Calculated properties

Formula  System  Functional  Remark  Molecular adsorption energy (negative if bound) [eV]
W (110), bare  bis(diethylamino)silane adsorbed on a full inhibitor layer of (dimethylamino)trimethylsilane (bound by SiMe3(NMe2) → SiC5H14N* + ½ H2; 2.0 per nm²), less one molecule per cell,, 1.48 nm² supercell  rev-vdW-DF2//r2SCAN+rVV10  not checked against measurements  -3.18
amorphous SiO2 with 4.1 OH per nm²  isopropoxodimethylaluminium adsorbed, 1.45 nm² cell  HSE06-D3(BJ)//r2SCAN+rVV10  not checked against measurements; one patch of a glass that a learned potential made; the reference surface relaxed to a lower form; the slab has a lower form  -1.81
OH-terminated amorphous Al2O3 (7.2 OH nm⁻²)  MoOF4 adsorbed on a full inhibitor layer of aniline (bound by aniline + OH* → C6H6N* + H2O; 4.5 per nm²), 1.11 nm² supercell  HSE06-D3(BJ)//r2SCAN+rVV10  not checked against measurements; one patch of a glass that a learned potential made; the slab has a lower form  -0.34
amorphous WO3 with 4.1 OH per nm² (a model of tungsten's native oxide)  tricarbonyl(trimethylenemethane)ruthenium adsorbed on a full inhibitor layer of butylphosphonic acid (bound by BuPO3H2 + OH* → PC4H10O3* + H2O; 1.4 per nm²), less one molecule per cell,, 1.46 nm² cell  HSE06-D3(BJ)//r2SCAN+rVV10  not checked against measurements; one patch of a glass that a learned potential made  -0.86
β-Si3N4(0001) with surface group densities of 6.0 nm⁻² (OH) and 6.0 nm⁻² (NH)  tetrakis(dimethylamido)hafnium adsorbed, 1.50 nm² supercell  rev-vdW-DF2//r2SCAN+rVV10  not checked against measurements; the slab has a lower form  -0.86
Ru (0001), bare  HfCl4 adsorbed on a full inhibitor layer of pivalic acid (bound by tBuCOOH → C5H9O2* + ½ H2; 3.8 per nm²), less one molecule per cell,, 1.57 nm² supercell  rev-vdW-DF2//r2SCAN+rVV10  not checked against measurements; it binds more strongly between the inhibitors  -0.45
wurtzite CoO(0001) with 5.7 bridging OH per nm² (a model of cobalt's native oxide)  acetylacetone (enol) adsorbed, 1.40 nm² cell  rev-vdW-DF2//r2SCAN+rVV10  not checked against measurements; this method nearly closes the oxide's gap  -0.59
clean (100) surface of TiN  bis(ethylbenzene)molybdenum adsorbed on a full inhibitor layer of 3-hexyne (bound by hexyne → C6H9* + ½ H2; 2.8 per nm²), less one molecule per cell,, 1.78 nm² supercell  r2SCAN+rVV10  not checked against measurements; a structure isn't fully relaxed  -1.05
Mo (110), bare  butanethiol adsorbed, 1.12 nm² supercell  rev-vdW-DF2//r2SCAN+rVV10  this method missed its lab check on desorption  -1.85
hydroxylated monoclinic ZrO2(-111), with 4.5 bridging OH per nm²  HfCl4 adsorbed on a full inhibitor layer of bis(dimethylamino)dimethylsilane (bound by SiMe2(NMe2)2 + H* → SiC4H12N* + C2H7N; 2.3 per nm²), 1.33 nm² cell  r2SCAN+rVV10  not checked against measurements; the reference layer relaxed to a lower form  -0.37
Cu (111), bare  MoCl5 adsorbed on a full inhibitor layer of acetic acid (bound by AcOH → C2H3O2* + ½ H2; 6.7 per nm²), 1.48 nm² supercell  r2SCAN+rVV10  not checked against measurements; the adsorbed precursor is ionized, so this holds only at about one per cell  -1.30
model native oxide of Cu: Cu2O(100), bridging OH coverage 5.6 per nm²  bis(2,4-dimethylpentadienyl)ruthenium adsorbed, 1.43 nm² supercell  HSE06-D3(BJ)//r2SCAN+rVV10  not checked against measurements  -1.12
bare (100)-oriented Si surface reconstructed into a p(2×2) pattern of tilted dimers  SnCl4 adsorbed, 1.18 nm² supercell  optB88-vdW//r2SCAN+rVV10  not checked against measurements; a lower, reacted state exists  -0.73
OH-terminated amorphous HfO2 (6.7 OH nm⁻²)  tetrakis(dimethylamido)hafnium adsorbed on a full inhibitor layer of methoxytrimethylsilane (bound by SiMe3(OMe) + H* → SiC3H9* + CH4O; 2.5 per nm²), 1.19 nm² supercell  HSE06-D3(BJ)//r2SCAN+rVV10  not checked against measurements; one patch of a glass that a learned potential made  -1.02
OH-terminated amorphous Ta2O5 (4.7 OH nm⁻²)  MoOCl4 adsorbed, 1.27 nm² supercell  ωB97M-V//r2SCAN+rVV10  not checked against measurements; includes a surface proton's move; one patch of a glass that a learned potential made; the slab has a lower form  -1.65
bare Co(0001)  HfI4 adsorbed, 0.84 nm² cell  r2SCAN+rVV10  -  -4.34
Pt (111), bare  tricarbonyl(trimethylenemethane)ruthenium adsorbed on a full inhibitor layer of bis(dimethylamino)dimethylsilane (bound by SiMe2(NMe2)2 → SiC6H17N2* + ½ H2; 1.2 per nm²), 1.67 nm² supercell  rev-vdW-DF2//r2SCAN+rVV10  not checked against measurements  -1.62
NH2/OH/NH-terminated amorphous Si2N2O (1.7, 3.4 and 3.4 groups/nm², respectively)  MoCl5 adsorbed on a full inhibitor layer of (dimethylamino)trimethylsilane (bound by SiMe3(NMe2) + H* → SiC3H9* + C2H7N; 2.5 per nm²), less one molecule per cell,, 1.18 nm² supercell  optB88-vdW//r2SCAN+rVV10  not checked against measurements; one patch of a glass that a learned potential made; the slab has a lower form  -0.90